Ba₃Pb₅O₈ (barium lead oxide) in I4mm, no. 107 by rev-vdW-DF2 (remark: doubtful: it relaxed to a cell whose proportions differ from the given one's by over 8%) -> energy of mixing from PbO and BaO in the P4/nmm structure -9.659 meV/atom
Ba5Pb3O8 in I4mm by r2SCAN+D3(BJ) (remark: doubtful: the cell and its end members may not have kept one structure) -> energy of mixing from PbO and BaO in the P4/nmm structure -12.66 meV/atom